Within harmonic transition-state theory on r2SCAN+rVV10//rev-vdW-DF2, the conversion of SiH₄* + F* to SiH₃* + HF* on the Si termination of C49-TiSi₂(021) (cell axes a < c < b) (remark: the same calculation in rev-vdW-DF2 missed its lab check on barriers; a lower path, on which other bonds change too, may exist) is found to have a log10 k_fwd (s⁻¹ per site, unit coverages) at 200 °C of -1.6, a log10 k_fwd (s⁻¹ per site, unit coverages) at 300 °C of 1.0, a log10 k_fwd (s⁻¹ per site, unit coverages) at 400 °C of 2.9 and a log10 of the backward rate constant in site⁻¹ s⁻¹ at 300 °C and unit coverages of 4.0.
Within harmonic transition-state theory on r2SCAN+rVV10//rev-vdW-DF2, Si₂H₆_ads → 2 SiH₃_ads on PtSi(011) (Si-term., b < a < c) (remark: the same calculation in rev-vdW-DF2 missed its lab check on barriers) is found to have a lg(k_fwd/s⁻¹) at 200 °C of 7.2, a lg(k_fwd/s⁻¹) at 300 °C of 8.0, a lg(k_fwd/s⁻¹) at 400 °C of 8.6, a log10 of the backward rate constant in site⁻¹ s⁻¹ at 300 °C and unit coverages of -7.5 and a log10 of the reactive sticking coefficient at 300 °C of -3.9.